| crystal | space group | theory | result |
|---|---|---|---|
| La₆SiAs₂S₃ | #12 | r²SCAN+rVV10 | formation energy from the elements -2.0 eV/atom |
| FrScO2 | Pna21 | r²SCAN shifted to the HSE06 gap | zero-frequency electronic refractive index 1.83; high-frequency dielectric constant 3.36; index of refraction n for 589 nm light 1.87; birefringence in the long-wavelength limit 0.012; birefringence Δn at 589 nm 0.013; Abbe value 36 |